Crystal  Symmetry  System  Functional  Remark  Result
tetragonal NbFeIr2  No. 123  neutral iron-on-iridium antisite, 32-atom cell, from the pure elements  DFT (PBEsol)  doubtful  formation energy E_f 0.8 eV
θ-tantalum nitride  No. 187  hydrogen at the nitrogen position, 5.56% H  HSE12  -  mean density of states in a window of roughly ±0.4 eV centred on EF 0.158 states/eV per atom
rhombohedral V2IrC  No. 160  -  SevenNet-0 (machine-learned potential)  -  second-order elastic constant C44 58.41 GPa; νH 0.391; isotropic aggregate VP 6.063 km/s; shear sound speed (polycrystalline) 2.567 km/s; θD from elastic constants 378.4 K
tetragonal Pt8Te  No. 139  (001) slab, 4.0 Å film  DFT (PBEsol)  doubtful  mean density of states in a window of roughly ±0.2 eV centred on EF 1.309 states/eV per atom
monoclinic Ba2Zn4Si3GeO14  No. 6  -  DFT (PBEsol)  -  calculated band gap 3.2 eV
orthorhombic Ag3PSe4  No. 31  -  vdW-DF3-opt2  -  calculated largest eigenvalue gap in the neighborhood of the Fermi level 0.338 eV; calculated gap between the highest occupied and lowest unoccupied levels 0.338 eV
monoclinic Y3Te2S2  No. 12  -  DFT (PBEsol)  -  V/N 27 A^3/atom
TaNb6Co6  R-3m  -  DFT (PBEsol)  -  mean density of states in a window of roughly ±0.4 eV centred on EF 1.061 states/eV per atom; modulus of rigidity (Hill average) 108.2 GPa; Young's modulus (Voigt–Reuss–Hill average) 281.3 GPa; second-order elastic constant C11 401.6 GPa; second-order elastic constant C12 135.4 GPa; second-order elastic constant C13 158.8 GPa